DFT results

Task: estimate the r2SCAN+rVV10 result for Tl2Cu2GeTe4 (Fmm2, No. 42).
Answer: Tl 6s PDOS per atom integrated over occupied states 1.9, mean energy of the filled thallium 6s states measured from the Fermi level -5.33 eV, Tl 6p PDOS per atom integrated over occupied states 1.2, Cu 3d PDOS per atom integrated over occupied states 9.8, mean energy of the filled copper 3d states measured from the Fermi level -2.46 eV and Ge 4s PDOS per atom integrated over occupied states 1.5

Q: What does DFT-r2SCAN give for Zr6MnRu5 (Immm, No. 71)?
A: The Zr 4d PDOS per atom integrated over occupied states is 2.9, the mean energy of the filled zirconium 4d states measured from the Fermi level is -2.60 eV, the Mn 3d PDOS per atom integrated over occupied states is 6.0, the mean energy of the filled manganese 3d states measured from the Fermi level is -1.12 eV, the Ru 4d PDOS per atom integrated over occupied states is 7.4 and the mean energy of the filled ruthenium 4d states measured from the Fermi level is -2.61 eV.

Task: estimate the DFT-r2SCAN result for Y4MgCu (F-43m, No. 216).
Answer: Y 4d PDOS per atom integrated over occupied states 2.1, mean energy of the filled yttrium 4d states measured from the Fermi level -1.10 eV, Cu 3d PDOS per atom integrated over occupied states 9.6 and mean energy of the filled copper 3d states measured from the Fermi level -3.42 eV

Task: estimate the DFT-r2SCAN result for LiTlRhF6 (Cmm2, No. 35).
Answer: Tl 6s PDOS per atom integrated over occupied states 1.3, Tl 6s-band center vs. VBM (occupied states) -3.51 eV, Tl 6p PDOS per atom integrated over occupied states 0.5, Tl 6p-band center vs. VBM (occupied states) -5.14 eV, Rh 4d PDOS per atom integrated over occupied states 7.0 and Rh 4d-band center vs. VBM (occupied states) -2.35 eV

Task: estimate the r2SCAN+rVV10 result for C13H12N4O4 (P21, No. 4).
Answer: C 2p PDOS per atom integrated over occupied states 2.8, C 2p-band center vs. VBM (occupied states) -4.80 eV, H 1s PDOS per atom integrated over occupied states 0.7, H 1s-band center vs. VBM (occupied states) -5.48 eV, O 2p PDOS per atom integrated over occupied states 4.4 and O 2p-band center vs. VBM (occupied states) -3.63 eV

Q: What does DFT-r2SCAN give for Pd5GaSe (P4/mmm, No. 123)?
A: The Se 4p PDOS per atom integrated over occupied states is 4.3 and the mean energy of the filled selenium 4p states measured from the Fermi level is -5.49 eV.

Task: estimate the r2SCAN+rVV10 result for Y8Si3Te4S (R-3m, No. 166).
Answer: Te 5p PDOS per atom integrated over occupied states 4.6, mean energy of the filled tellurium 5p states measured from the Fermi level -3.88 eV, S 3p PDOS per atom integrated over occupied states 4.7 and mean energy of the filled sulfur 3p states measured from the Fermi level -5.01 eV

Task: estimate the r2SCAN+rVV10 result for C8H8ClNO6 (P-1, No. 2).
Answer: C 2p PDOS per atom integrated over occupied states 2.7, C 2p-band center vs. VBM (occupied states) -4.62 eV, H 1s PDOS per atom integrated over occupied states 0.6, H 1s-band center vs. VBM (occupied states) -5.84 eV, O 2p PDOS per atom integrated over occupied states 4.7 and O 2p-band center vs. VBM (occupied states) -3.02 eV

Q: What does DFT-r2SCAN give for AgInO(SeO4) (C2/c, No. 15)?
A: The Ag 4d PDOS per atom integrated over occupied states is 9.9, the Ag 4d-band center vs. VBM (occupied states) is -1.37 eV, the In 5s PDOS per atom integrated over occupied states is 0.6, the In 5s-band center vs. VBM (occupied states) is -5.77 eV, the In 5p PDOS per atom integrated over occupied states is 0.7 and the In 5p-band center vs. VBM (occupied states) is -4.78 eV.

Q: What does r2SCAN+U give for Ac2CoFeO6 (P4/mmm, No. 123)?
A: The Ac 5f PDOS per atom integrated over occupied states is 0.4, the Ac 5f-band center vs. VBM (occupied states) is -2.73 eV, the O 2p PDOS per atom integrated over occupied states is 4.9 and the O 2p-band center vs. VBM (occupied states) is -2.63 eV.

Q: What does DFT-r2SCAN give for Ti5ZnAl3 (P63/mcm, No. 193)?
A: The Ti 3d PDOS per atom integrated over occupied states is 3.0, the mean energy of the filled titanium 3d states measured from the Fermi level is -1.27 eV, the Zn 3d PDOS per atom integrated over occupied states is 9.9, the mean energy of the filled zinc 3d states measured from the Fermi level is -7.39 eV, the Al 3p PDOS per atom integrated over occupied states is 2.6 and the mean energy of the filled aluminum 3p states measured from the Fermi level is -2.31 eV.

Task: estimate the DFT-r2SCAN result for Ni3In2Se2 shandite.
Answer: Ni 3d PDOS per atom integrated over occupied states 8.9, mean energy of the filled nickel 3d states measured from the Fermi level -2.01 eV, In 5s PDOS per atom integrated over occupied states 1.4, mean energy of the filled indium 5s states measured from the Fermi level -5.51 eV, In 5p PDOS per atom integrated over occupied states 1.9 and Se 4p PDOS per atom integrated over occupied states 4.4